DFT results

Formula, Functional, Remark, Result
rhombohedral RbTbSe2 (10-14) on an orthorhombic PbBr2 (101) substrate, r2SCAN+rVV10, -, work of separation 0.450 J/m²; shortest distance across 2.85 Å; interface dipole -0.992 eV
Ru (0001) on S-terminated 211 MAX-structured Ti2SC (0001), r2SCAN+rVV10, -, work of separation 2.65 J/m²; work of adhesion (at most twice the metal's surface energy) 2.65 J/m²; contact angle 101 degrees; spacing 2.11 Å
cubic Nb (111) on a rhombohedral MnTiO3 (0001) substrate, r2SCAN+rVV10, this method failed a lab check: work of separation, work of separation 2.36 J/m²
orthorhombic SiS2 (010) on a monoclinic BiS2 (10-1) substrate, r2SCAN+rVV10, -, work of separation 0.215 J/m²; shortest distance across 3.30 Å; interface dipole -0.282 eV
orthorhombic VB (010) on an orthorhombic AuSn4 (010) substrate, r2SCAN+rVV10, -, work of separation 3.47 J/m²; shortest distance across 2.72 Å; contact potential -0.111 eV
monoclinic SrBi2O4 (100) on a tetragonal MgF2 (110) substrate, r2SCAN+rVV10, -, work of separation 0.407 J/m²; shortest distance across 2.08 Å; interface dipole -1.75 eV
cubic ScS (100) on a cubic Mo (110) substrate, r2SCAN+rVV10, -, work of separation 2.43 J/m²; shortest distance across 2.59 Å; contact potential -1.93 eV
tetragonal AuBr (001) on a cubic YN (100) substrate, r2SCAN+rVV10, -, work of separation 0.357 J/m²; shortest distance across 3.01 Å; interface dipole 0.476 eV
Cmcm La3TaO7(100) on Cmc21 SrBi2Ta2O9(100), r2SCAN+rVV10, -, work of separation 1.29 J/m²; shortest distance across 2.04 Å; interface dipole -1.37 eV
orthorhombic BiInO3 (110) on a tetragonal CaHBr (001) substrate, r2SCAN+rVV10, -, work of separation 0.199 J/m²; shortest distance across 3.26 Å; interface dipole -0.0963 eV
hexagonal LaZn5 (10-10) on an orthorhombic Cu3Sn (001) substrate, r2SCAN+rVV10, -, work of separation 2.76 J/m²; shortest distance across 2.35 Å; contact potential -0.502 eV
hexagonal AuSn (10-11) on a cubic LaPd3 (100) substrate, r2SCAN+rVV10, -, work of separation 2.82 J/m²; shortest distance across 2.64 Å; contact potential -0.420 eV
cubic BN (100) on a cubic Si (100) substrate, r2SCAN+rVV10, -, work of separation 3.06 J/m²; shortest distance across 1.74 Å; interface dipole 1.71 eV
trigonal Sc2C (0001) on a hexagonal Ru (0001) substrate, r2SCAN+rVV10, -, work of separation 4.26 J/m²; shortest distance across 2.60 Å; contact potential -0.761 eV
monoclinic GdTaO4 (010) on a TiO2 (100) (P42/mnm) substrate, r2SCAN+rVV10, -, work of separation 0.714 J/m²; shortest distance across 1.99 Å; interface dipole -0.531 eV
Fd-3m LaPt2(111) on P63/mmc Mg(0001), r2SCAN+rVV10, -, work of separation 2.16 J/m²; shortest distance across 2.72 Å; contact potential 0.0771 eV